{"compound": "BaRh2Zn", "space_group": "R-3m", "method": "DFT (PBEsol)", "density of states within about 0.4 eV of the Fermi level [states/eV per atom]": 0.739, "shear modulus (Hill average) [GPa]": 30.19, "Young's modulus (Hill average) [GPa]": 80.49, "elastic constant C11 [GPa]": 199.8, "elastic constant C12 [GPa]": 84.97, "elastic constant C13 [GPa]": 22.70}
{"compound": "Ti3Ni4Ge2Si2", "space_group": "C2/m", "system": "Pd substituting for Ni, 1 in 12", "method": "HSEsol", "calculated gap between filled and empty levels [eV]": 0.000}
{"compound": "Pb3Se2Te(110) slab", "space_group": "P2/m, no. 10", "system": "11.4 Å thick film", "method": "SCAN", "electron affinity [eV]": 4.17}
{"compound": "AgSnBi", "space_group": "R-3m, no. 166", "method": "r2SCAN+SOC", "density of states within about 0.2 eV of the Fermi level [states/eV per atom]": 0.305}
{"compound": "InRhBr6", "space_group": "C2, no. 5", "method": "sX-LDA", "mean electron effective mass [m_e]": 1.80}
{"compound": "SrPd2Zn", "space_group": "C2/m", "method": "DFT (r2SCAN)", "lattice constant a [Å]": 9.840, "lattice constant b [Å]": 5.681, "lattice constant c [Å]": 8.881}
{"compound": "FePt3Ni2", "space_group": "P-1", "method": "DFT (r2SCAN)", "lattice constant a [Å]": 5.406, "lattice constant b [Å]": 5.921, "lattice constant c [Å]": 5.970, "density [g/cm³]": 15.56, "mean distance to the nearest neighbour [Å]": 2.557, "mean distance from Pt to its 12 nearest neighbours [Å]": 2.688}
{"compound": "Mg8SiSn3", "space_group": "Pm-3m", "system": "(111) surface, 11.5 Å film", "method": "DFT (r2SCAN)", "ionization energy [eV]": 3.43}
{"compound": "epsilon-FeSi-type nickel monosilicide", "system": "Nb-on-Si substitution, on 1 of 16 sublattice sites", "method": "HISS", "density of states within about 0.4 eV of the Fermi level [states/eV per atom]": 0.235}
{"compound": "Ag2HgSiSTe3", "space_group": "Cm, no. 8", "method": "DFT (PBEsol)", "hole mass (harmonic mean over directions) [m_e]": 0.144}
{"compound": "AuCuSn2", "space_group": "P3m1, no. 156", "system": "Sb-on-Sn substitution (site 1 of 8), on 1 of 24 sublattice sites", "method": "HISS", "density of states within about 0.4 eV of the Fermi level [states/eV per atom]": 0.281}
{"compound": "Zr3SOSe3Te", "space_group": "Cm", "method": "r2SCAN+D3(BJ)", "density of states within about 0.4 eV of the Fermi level [states/eV per atom]": 0.136}
{"compound": "CaAsP2", "space_group": "P-1, no. 2", "method": "DFT (PBEsol)", "volume [Å³/atom]": 20.8}
{"compound": "Fe2Te", "space_group": "P-3m1, no. 164", "system": "Ru-on-Fe substitution (10-fold site), on 1 of 16 sublattice sites", "method": "DFT-LDA", "density of states within about 0.4 eV of the Fermi level [states/eV per atom]": 1.059, "spin polarisation near the Fermi level [%]": -25.97, "net spin moment of the cell [μB]": 31.8, "largest spin moment on one atom [μB]": 2.295}
{"compound": "Ti4SnTe8", "space_group": "F-43m, no. 216", "method": "SevenNet-l3i5 (machine-learned potential)", "remark": "without LO-TO splitting", "highest zone-center phonon frequency [cm-1]": 225}
{"compound": "KScRu2O6(100) slab", "space_group": "Imm2, no. 44", "system": "8.4 Å thick film", "method": "HSEsol", "largest spin moment on one atom [μB]": 1.197}
{"compound": "PbClI", "space_group": "P3m1", "system": "sheet, 2 layers", "method": "hybrid DFT (HSE06)", "remark": "doubtful", "ionization energy [eV]": 7.16}
{"compound": "RuSb", "space_group": "Pnma, no. 62", "method": "rev-vdW-DF2", "calculated band gap [eV]": 0.00, "experiment": "band gap 0 eV (a metal, no gap)"}
{"compound": "BeCd3TeSe3", "space_group": "R3m, no. 160", "method": "hybrid DFT (HSE06)", "density [g/cm³]": 5.476, "mean distance to the nearest neighbour [Å]": 2.442, "lattice constant a [Å]": 8.437, "lattice constant c [Å]": 10.49, "mean distance from Se to its nearest neighbour [Å]": 2.279, "mean distance from Te to its nearest neighbour [Å]": 2.474}
{"compound": "FrNa2Cu3P2", "space_group": "R-3m", "method": "DFT (PBEsol)", "mean electron effective mass [m_e]": 0.12}
{"compound": "Ti4O5(001) slab", "space_group": "I4/m, no. 87", "system": "8.3 Å thick film", "method": "DFT (PBEsol)", "density of states within about 0.2 eV of the Fermi level [states/eV per atom]": 0.451}
{"compound": "AlBN2", "space_group": "R3m, no. 160", "system": "neutral B-on-Al antisite defect, 52-atom simulation cell", "method": "PBEsol+D3(BJ)", "calculated widest gap near the Fermi level [eV]": 3.041, "calculated gap between filled and empty levels [eV]": 3.041}
{"compound": "Rb2PdBr4Cl2(101) slab", "space_group": "I4/mmm, no. 139", "system": "5.9 Å thick film", "method": "r2SCAN+rVV10", "electron affinity [eV]": 5.34}
{"compound": "NiIn2", "space_group": "Fddd", "system": "(010) surface, 4.7 Å film", "method": "MACE-MPA-0 (machine-learned potential)", "surface energy [J/m2]": 0.70}
{"compound": "GaAl5P2As4", "space_group": "P3m1, no. 156", "system": "neutral Ga-on-Al antisite defect (site 4 of 5), pure-element reservoirs, 48-atom supercell", "method": "hybrid DFT (HSE06)", "remark": "doubtful: it includes the strain energy of another functional's geometry", "formation energy [eV]": 0.43}
{"compound": "Rb2InBiBr6", "space_group": "R3, no. 146", "system": "Ba-on-Rb substitution (site 1 of 2), on 1 of 6 sublattice sites", "method": "DFT (PBEsol)", "remark": "doubtful: the moment doesn't fit the electron count, so bands are partly filled on this k-mesh", "net spin moment of the cell [μB]": 0.556, "largest spin moment on one atom [μB]": 0.179}
{"compound": "1T-platinum ditelluride", "system": "Ge-on-Te substitution, on 1 of 18 sublattice sites", "method": "hybrid DFT (HSE06)", "substitution energy [eV]": 0.28}
{"compound": "La8Ir3(0001) slab", "space_group": "R-3, no. 148", "system": "8.1 Å thick film", "method": "mTASK", "density of states within about 0.2 eV of the Fermi level [states/eV per atom]": 0.495}
{"compound": "NbWAlC", "space_group": "P-3m1, no. 164", "system": "Hg-on-Al substitution, on 1 of 8 sublattice sites", "method": "DFT (PBEsol)", "density of states within about 0.4 eV of the Fermi level [states/eV per atom]": 0.420}
{"compound": "Y2Cu3Zn4Al", "space_group": "P-4m2, no. 115", "system": "neutral Cu-on-Zn antisite defect (site 1 of 3), pure-element reservoirs, 40-atom supercell", "method": "PET-OMat-S (machine-learned potential)", "formation energy [eV]": 0.36}
{"compound": "AgHg2AlS4", "space_group": "I-42m", "system": "(100) surface, 11.5 Å film", "method": "HISS", "ionization energy [eV]": 7.45}
{"compound": "BaSrNiMoO6", "space_group": "F-43m, no. 216", "system": "Co-on-Ni substitution, on 1 of 4 sublattice sites", "method": "DFT (PBEsol)", "lattice constant a [Å]": 7.904, "mean distance from the doped site to its 6 nearest neighbours [Å]": 2.029, "change in volume per atom [%]": 0.156}